r2SCAN, from the optical spectrum gives Cu3Be [P4/mmm] a plasma frequency of the Drude term of 8.47 eV.